Computed values

LC-ωPBE-D3(BJ)/SMD//B3LYP-D4 run on SiF3–OSiH3 + H2O (aqueous Si–O cleavage, SiO2 cluster model), +3 explicit H2O, pure H2O, associative (remark: this method missed its lab check) finished: ΔG‡(25 °C, largest rise from reactants or any earlier minimum) = 32.1 kJ mol⁻¹, log10 of the pseudo-first-order Eyring rate constant per bond in s⁻¹ at 25 °C in pure water = 7.2
transition-state theory on r2SCAN+rVV10 run on a-SiO2 (4.1 OH/nm²), MoO2Br2 adsorbed on a full inhibitor layer of bis(dimethylamino)dimethylsilane (bound by SiMe2(NMe2)2 + H* → SiC4H12N* + C2H7N; 2.1 per nm²), supercell area of 1.45 nm² (remark: not checked against measurements; one patch of a glass that a learned potential made; the slab has a lower form; with estimated vibrations) finished: k_B T² d ln k_des/dT for molecular desorption at 400 °C = 0.84 eV, base-10 logarithm of the Arrhenius A factor for non-dissociative desorption in s⁻¹ at 400 °C = 18.1, log10(k_des/s⁻¹) for molecular desorption at 250 °C = 10.0, log10(k_des/s⁻¹) for molecular desorption at 400 °C = 11.9, log10(k_des/s⁻¹) for molecular desorption at 550 °C = 13.0
r2SCAN+rVV10//rev-vdW-DF2 run on NiHCl* → NiCl* + H* on Ni(111) (remark: this method puts whole depositions too far uphill) finished: reaction energy with each species adsorbed separately = 0.21 eV
ωB97M(2)//PBE0-D3(BJ) run on gas-phase reaction Ga(OtBu) → Ga(OH) + Me2C=CH2 (remark: not checked against measurements) finished: enthalpy change of the reaction at 298 K = 61.9 kJ mol⁻¹
DD-PBE0 on HSE06 geometries run on 4H-SiC, N–N complex (N_C–N_i), polytype: 4H, site: C (k), charge: +1, electron spin: 1/2, symmetry: ~Cs finished: total carbon spin population = 0.79 electrons, total nitrogen spin population = 0.08 electrons, total silicon spin population = 0.13 electrons
DFT-r2SCAN run on amorphous InGaZnO4 (cooled at 3 K/ps), In atom (bonded to 7 O; 2.92 Å from the defect) at interstitial H (charge -1; as a hydroxyl; nearest metals Zn at 2.5 Å, Ga at 2.7 Å, Ga at 2.8 Å, Zn at 2.8 Å and In at 2.9 Å) (remark: not checked against measurements; a learned potential made the glass; metals trap two of the electrons, and in HSE06 such forms are almost never as stable as charge +1; without the cell's charged background, about 0.2 eV higher per unit of positive charge; with the core hole its sign may differ) finished: initial-state In 1s core-level binding energy shift relative to the In average in the defect-free film = -0.27 eV, defect-induced initial-state shift in the In 1s binding energy of the same atom = 0.00 eV
optB88-vdW//r2SCAN+rVV10 run on a-Ta2O5 (4.7 OH/nm²), reaction O-H* + MoCl5 → O-MoCl4* + HCl at a full inhibitor layer of bis(dimethylamino)dimethylsilane (bound by SiMe2(NMe2)2 + H* → SiC4H12N* + C2H7N; 3.1 per nm²), less one molecule per cell,, supercell area of 1.27 nm² (remark: not checked against measurements; an unconfirmed saddle; one patch of a glass that a learned potential made; other bonds change too; the adsorbed precursor is ionized, so this holds only at about one per cell; the slab has a lower form) finished: activation barrier from the adsorbed state = 0.30 eV
PBEsol ΔSCF on r2SCAN+rVV10 geometries run on CoSi2(111) (bare, Si-Co-Si termination), F atom (in CF2; bonded to C; one of 2 alike) of reacted CF3 (split into CF2 (on Co and Si) and F (on Si)), areal coverage of 0.91 per square nanometer (remark: not checked against measurements; other products may be lower) finished: chemical shift of the fluorine 1s binding energy relative to fluorine bonded to hydrogen in HF vapour, corrected by adding the work function of the adsorbate-free surface = -3.41 eV
r2SCAN+rVV10 run on (0001) surface of β-Si3N4 bearing 6.0 Si-H bonds and 6.0 NH groups per square nanometer, reaction RuO4 → RuO4(H)* (in which the surface's Si-H bond parts, with what it took from the surface in brackets), supercell area of 1.50 nm² (remark: this method missed its lab check on barriers; the path was followed in a higher electronic state) finished: transition-state energy relative to the separated reactants = -0.07 eV
transition-state theory on optB88-vdW//r2SCAN+rVV10 run on Si(100)-(2×1) with H-Si-Si-H surface dimers (one H per dimer atom), reaction Si-H* + Si3H8 → Si-SiH3* + SiH3(SiH3), 10 Pa gas pressure, 1.18 nm² cell (remark: r2SCAN+rVV10 missed its lab check on sticking probabilities) finished: log10 of net reaction events per site per second at 150 °C, disregarding competing reactions = -20.6, log10 of net reaction events per site per second at 250 °C, disregarding competing reactions = -16.7, log10 of net reaction events per site per second at 350 °C, disregarding competing reactions = -14.0, log10 of net reaction events per site per second at 450 °C, disregarding competing reactions = -12.1
ωB97M-V//PBE0-D3(BJ) run on gas-phase reaction Al(CH3CH(CH2)CH3)2F → AlH(CH3CH(CH2)CH3)F + CH3C(CH2)CH3 (remark: this method missed its lab check) finished: molar reaction enthalpy at 298 K = 107.9 kJ mol⁻¹
r2SCAN ΔSCF on HSE06 geometries run on all-amorphous Y2O3-on-SiO2 stack, O atom (bonded to 2 Si at 1.63 to 1.64 Å with an angle of 120°; 1.3 Å into the amorphous SiO2 from the interface) in a stack (remark: atoms' shifts narrowly missed their lab check; one small model of the interface; includes this model's interface dipole) finished: O 1s BE shift (reference: mean peak position inside the amorphous Y2O3 film) = 3.24 eV
r2SCAN-D4//ωB97X-D3(BJ) run on gas-phase ion-pair formation e⁻ + BHMe2 → BHMe⁺ + CH3⁻ + e⁻ (remark: not checked against measurements) finished: E_th (thermochemical, 0 K) = 11.40 eV
r2SCAN-D4//ωB97X-D3(BJ) run on vapor-phase elimination of atomic Cl from WH2Cl to give WH2 (remark: not checked against measurements) finished: energy required to break the bond at T = 0 K = 4.51 eV
ωB97M-V//r2SCAN+rVV10 run on bare GaN(10-10), reaction Hf(NMe2)4 → Hf(NMe2)3* + NMe2* (dissociative adsorption), 0.99 nm² cell (remark: not checked against measurements) finished: pre-reaction adsorption energy, negative when bound = -5.08 eV, reaction energy at the most stable site found, from separated reactants to product = -5.15 eV
LAK on r2SCAN geometries run on amorphous GaZnO_x (Ga/Zn = 5/1), Ga atom (neighbours O at 1.82, 1.84, 1.85 and 1.88 Å; nearest metal Ga at 3.05 Å; 4.55 Å from the defect) at an O vacancy (charge +1; the missing O was bonded to 2 Ga and 1 Zn; nearest metals Ga at 1.5 Å, Zn at 2.3 Å, Ga at 2.4 Å, Ga at 3.0 Å and Zn at 3.5 Å) (remark: a learned potential made the glass; this form is never the stable one in HSE06) finished: s-like net spin within the atom's PAW radius = 0.003 electrons, p-electron spin moment of the atom within its PAW sphere = 0.004 electrons, d-projected spin population within the atomic PAW sphere = 0.001 electrons
r2SCAN-D4//ωB97X-D3(BJ) run on gas-phase dissociative ionization e⁻ + Cu(nacnac)(CO) → Cu(CO)⁺ + nacnac + 2 e⁻, nacnac: N,N'-dimethyl-2,4-pentanediiminato (remark: not checked against measurements) finished: E_th (thermochemical, 0 K) = 11.66 eV
HSE06 + transition-state theory with a kT/h prefactor run on O vacancy near the a-Al2O3/ZnO(11-20) interface, 5.3 Å into the amorphous Al2O3 from interface 1, total charge +1, reaction: H in the O vacancy → the vacancy + H on a nearby anion (remark: one path at one site in one model; the products have a lower arrangement; not checked against measurements) finished: log10(k_reverse [s⁻¹]) at 125 °C, incl. ZPE = -1.2, log10(k_reverse [s⁻¹]) at 400 °C, incl. ZPE = 4.8
r2SCAN with a full core hole run on amorphous In-Ga-Zn-O (In:Ga:Zn = 1:1:2), O atom (neighbours Zn at 1.90 Å (which has 5 O), In at 2.04 Å (5 O), In at 2.09 Å (6 O)), lower-energy rearrangement of defect-free quenched sample 1, with a broadening of 1 eV, photon energies calibrated to the peak measured for ZnO (remark: not checked against measurements; a learned potential made the glass) finished: O K-edge σ_abs at peak 1 of 4 = 0.79 Mb, σ_peak (O K-edge, 2nd of 4 peaks) = 0.64 Mb, σ_peak (O K-edge XAS, peak 3 of 4) = 0.46 Mb, oxygen K-edge X-ray absorption cross section at peak 4 of 4 = 0.45 Mb
DFT-r2SCAN run on Hf0.5Zr0.5O2 in the antipolar Pbca structure with a cation-site Si doping level of 6.25%, +1% biaxial strain relative to the polar phase's (111) plane, lowest-energy orientation for this phase, one Hf15Zr15Si2O64 SQS cell (remark: not checked against measurements) finished: smallest pseudocubic lattice constant = 5.054 Å, intermediate-length cell edge in the pseudocubic setting = 5.094 Å, max(a_pc, b_pc, c_pc) = 5.253 Å
ωB97M-V//ωB97X-D3(BJ) run on gas-phase dissociative ionization e⁻ + Ga(NMe2)2 → Ga(NMe2) + NMe2⁺ + 2 e⁻ (remark: not checked against measurements; a ground state's spin is unsure; the ion is taken intact, though it has a lower isomer) finished: E_th (thermochemical, 0 K) = 9.77 eV
PBEsol on r2SCAN+rVV10 geometries run on anatase TiO2/GeO2 (100) superlattice, 1 and 1 cation planes in turn, stress-free, space group P21/m, the ideal anatase cell's axes (remark: not checked against measurements) finished: average BEC of O along a = -2.55 e, mean Born charge of oxygen in the b direction = -2.66 e, average Born effective charge of O along the c axis = -2.34 e
DFT-r2SCAN run on interstitial O at the coincidence interface of Al3Sc(111) with Si-terminated 3C-SiC(111), one impurity atom per 1.16 nm², near-coincidence match of 4:13 surface cells, in-plane rotation 13.9°, misfit accommodated by straining SiC 4.1% and 4.1% (remark: not checked against measurements; an idealized interface, with no sites tried inside the SiC; the conductor would break within itself first; includes a transfer of charge that parted faces wouldn't have) finished: bulk-to-free-surface segregation energy of an interstitial solute, bulk Al3Sc to SiC fracture surface (negative ⇒ segregation favoured) = -0.48 eV
ωB97M-V//ωB97X-D3(BJ) run on gas-phase SiH3O elimination from GeCl3(OSiH3)⁻ yielding GeCl3⁻ (remark: not checked against measurements) finished: ΔE of dissociation at 0 K = 2.21 eV
r2SCAN+rVV10 run on Pt(MeCp)Me3 adsorbed on TiN(111), with a full layer of NH in the places of the next N, coverage 1.08 per nm², intact (remark: an idealized termination) finished: net atoms-in-molecules (Bader) charge on the adsorbate = 0.00 e, work function change upon adsorption = 0.09 eV
PW6B95-D3(BJ)//ωB97X-D3(BJ) run on gas-phase abstraction Ni(tmeda)Cl2 + H → Ni(tmeda)Cl + HCl, tmeda: tetramethylethylenediamine (remark: the same calculation in ωB97M-V missed its lab check on activation energies) finished: activation enthalpy at 298 K relative to the separated reactants on the doublet surface = -79.7 kJ mol⁻¹
PBEsol on HSE06 geometries run on A-type La2O3, lanthanum–oxygen divacancy (V_La–V_O), charge -2, spin 1/2, on the O site with 4 La at a mean 2.39 Å, about Cs symmetry, nucleus: La with 6 O at 2.35 to 2.66 Å, 4.02 Å from the atom with the most spin, mean of 2 alike (remark: the isotropic part lacks core polarization) finished: ¹³⁹La isotropic hyperfine coupling constant = 265 MHz, b(¹³⁹La) (A∥ = a_iso + 2b) = 24.1 MHz
ωB97M-V//ωB97X-D3(BJ) run on gaseous ZrF3(py), name: trifluoro(pyridine)zirconium (remark: not checked against measurements) finished: ionization energy (adiabatic) = 5.52 eV
r2SCAN + a Boltzmann size-effect model run on Ti3AlC2 [P63/mmc], (10-10) top surface, current in that plane and perpendicular to [-12-10], single crystal with fully diffuse surfaces (remark: not checked against measurements; its bulk resistivity comes from a calculation that missed its lab check) finished: thin-film resistivity at 295 K and 5 nm thickness = 146 micro-ohm cm, thin-film resistivity at 295 K and 10 nm thickness = 107 micro-ohm cm, thin-film resistivity at 295 K and 20 nm thickness = 86.2 micro-ohm cm
transition-state theory on rev-vdW-DF2//r2SCAN+rVV10 run on clean W(110), reaction AlMe2(OiPr) → AlC4H10O* + CH3* (AlMe2(OiPr) = isopropoxodimethylaluminium) at a full inhibitor layer of butanethiol (bound by BuSH → C4H9* + S* + ½ H2; 2.7 per nm²), less one molecule per cell,, 10 Pa gas pressure, 1.48 nm² cell (remark: not checked against measurements; with estimated vibrations) finished: E_a(from adsorbed state, 250 °C) in the Arrhenius rate law = 0.28 eV, log10 of the first-order rate constant for reaction of the adsorbed species, in s⁻¹, at 250 °C = 10.4, common logarithm of the rate coefficient for the reverse process (per second) at 250 °C = 9.9, log10 of the forward rate per site in s⁻¹ at 250 °C, ignoring the reverse reaction = 4.3
r2SCAN+rVV10 run on wurtzite ZnO with 50% Mg on the cation sublattice, (0001) growth plane, +2% biaxial strain, disorder represented by a single quasi-random Zn24Mg24O48 supercell (remark: not checked against measurements) finished: squared thickness-mode coupling factor k_t² = 31.4 %
ωB97M-V//ωB97X-D3(BJ) run on gas-phase dissociative electron attachment e⁻ + EtPO3H2 → CH3CH2P(O)OH⁻ + OH, parent molecule: ethylphosphonic acid (remark: not checked against measurements) finished: E_th (thermochemical, 0 K) = 3.24 eV